NiBi (space group Cmcm, no. 63) by DFT (LDA) → density of states within about 0.4 eV of the Fermi level 0.681 states/eV per atom
LaPdP (space group P63/mmc, no. 194) by DFT-r2SCAN → energy of formation -1.45 eV per atom
Mg2NiCu3 (space group R-3m), Zn substituting for Mg, 1 in 8 by vdW-DF3-opt2 (remark: doubtful: it includes the strain energy of another functional's geometry) → substitution energy 0.43 eV
Ce4Cu4O4Te3S (space group I4mm) by SevenNet-0 (machine-learned potential) → energy of formation -1.85 eV per atom
CaInO2Cl(100) surface (space group C2/m, no. 12), 21.6 Å film by DFT-PBEsol → surface energy 0.77 J/m²
Ru3Rh2Co7 (space group P3m1, no. 156) by DFT-r2SCAN → density of states within about 0.4 eV of the Fermi level 0.953 states/eV per atom, spin polarisation near the Fermi level -29.01 %, largest spin moment on one atom 2.052 μB
wurtzite GaN, point defect Au_Ga, 25% Au by DSH → theoretical widest gap near the Fermi level 0.236 eV, theoretical gap between filled and empty levels 0.000 eV, net spin moment of the cell 0.080 μB, largest spin moment on one atom 0.048 μB [observed: undoped GaN (2H, P63mc): band gap = 3.4 eV]
FeRh2Sn(100) surface (space group I4/mmm, no. 139), 4.1 Å film by HSE03 → work function 4.34 eV
LiBaGaP2(100) surface (space group C2/m, no. 12), 16.2 Å film by DFT-HSE06 → theoretical band gap 1.14 eV
LaLu2AlO6(010) surface (space group Pmn21, no. 31), 11.1 Å film by DFT-HSE06 → surface energy 0.85 J/m²
TaMoS2Se2 (space group P2/m), sheet, 3 layers by N12 → theoretical band gap 0.00 eV
YPd2Ga, slab model of the (100) surface, about 7 Å thick by DFT-PBEsol → lattice constant a 5.516 Å, lattice constant b 7.059 Å, mean distance to the nearest neighbour 2.600 Å, height between the outermost atoms 5.999 Å